crystal; space group; system; method; remark; result; experiment
RaCaSn; Pnma; -; r2SCAN; -; "ρ_calc 5.32 g/cm^3; energy of cohesion 3.01 eV per atom"; -
Cs2PtAs2; Cmcm; -; HSEsol; -; volume per atom 35.0 A^3/atom; -
Na10Mn13P12; Pmm2; transition: Curie; r2SCAN linear response; -; Curie-Weiss temperature from linear response -2920 K; -
ZrPd3; Pm-3m; -; r2SCAN; -; magnetic moment 0.00 μB/atom; -
CsK2As; Fm-3m; -; HSE06; -; formation energy per atom -0.32 eV per atom; -
Ba2Cu2O5; Pbam; -; r2SCAN; the magnetic order is undecided; "max. atomic moment 0.12 Bohr magnetons; saturation magnetization 0.03 T; spin polarization ratio at the Fermi energy (absolute value) 59 %; energy advantage of parallel spin alignment over the best alternative arrangement 4 meV per magnetic atom"; -
AgLaOS; P4/nmm; -; HSE06; -; formation energy per atom -2.14 eV per atom; -
Sc(SO4)Cl; C2/c; -; HSE06; -; calculated electronic band gap 5.89 eV; -
NaMnF3; P1; pair: Mn Na; a learned potential, in random cells that it relaxed and DFT didn't; -; ordering energy ΔE_ord from a machine-learned interatomic potential, in cells optimised with that potential and not with DFT 32 meV per atom; -
Li2AlSi; F-43m; -; PBE; -; magnetic moment 0.00 μB/atom; -
Cs2TlF3; P-3m1; -; HSE06; -; "calculated direct gap Eg^dir 5.36 eV; ρ_calc 5.59 g/cm^3; energy above the convex hull of competing phases 28 meV per atom"; -
Cd2CrOsO6; R3; -; r2SCAN; -; formation energy per atom -1.51 eV per atom; -
Sr2MgP2; P21/c; -; HSE06; -; calculated electronic band gap 2.42 eV; -
HfNiGe; Pnma; -; PBE; -; formation energy per atom -0.73 eV per atom; -
EuCdSn; P63mc; -; r2SCAN; -; "ρ_calc 7.67 g/cm^3; energy of cohesion 2.82 eV per atom; density of states at the Fermi energy 0.14 per eV per atom"; -
La6Ni4O13; Amm2; -; r2SCAN+U; -; formation energy per atom -2.82 eV per atom; -
CsNiO2; P-1; -; r2SCAN+U; -; formation energy per atom -1.20 eV per atom; -
BaCo2(PO4)2; P-3; -; r2SCAN+U fit to orders, mean field; -; mean-field T_N from exchange constants fitted to magnetic orderings 6 K; -
YNi2Ga; P63/mmc; -; r2SCAN; -; "shear modulus μ 45 GPa; E-modulus 117 GPa"; -
Ga2Te3; Cc; -; r2SCAN+D4; -; "ρ_calc 5.53 g/cm^3; energy above the convex hull of competing phases -5 meV per atom"; Ga2Te3 (zinc blende, F-43m): density 5.57 g/cm³
YbMoO4Cl; C2/m; -; r2SCAN; -; formation energy per atom -2.55 eV per atom; -
Sr2CoWO6; P-1; -; r2SCAN+U; -; "ρ_calc 6.83 g/cm^3; energy above the convex hull of competing phases -37 meV per atom"; -
Fr3Bi2Cl9; R3m; -; HSE06; -; calculated direct gap Eg^dir 4.60 eV; -
Mn2Sb2O7; Fd-3m; -; r2SCAN; -; "max. atomic moment 4.28 Bohr magnetons; saturation magnetization 0.00 T; energy advantage of parallel spin alignment over the best alternative arrangement -13 meV per magnetic atom"; -
Sm3Lu3MoTe2; Amm2; -; r2SCAN; -; "ρ_calc 8.80 g/cm^3; energy above the convex hull of competing phases 83 meV per atom; density of states at the Fermi energy 0.75 per eV per atom"; -
half-Heusler HfIrSb; -; -; r2SCAN; -; volume per atom 20.8 A^3/atom; -
NiAs-type NiSb; -; -; r2SCAN+rVV10; -; magnetic moment 0.00 μB/atom; -
CaAgUCl6; P-3; -; r2SCAN+rVV10; -; "ρ_calc 4.87 g/cm^3; energy above the convex hull of competing phases 37 meV per atom; energy of cohesion 4.27 eV per atom"; -
CaY2Ir6; I41/amd; -; PBE; -; magnetic moment 0.00 μB/atom; -
Ba3Bi2Te2S4; R-3m; -; HSE06; -; calculated electronic band gap 1.18 eV; -
Li3Si; C2/m; -; PBE; -; volume per atom 17.1 A^3/atom; -
La2ScAlO6; R-3; -; HSE06; -; magnetic moment 0.00 μB/atom; -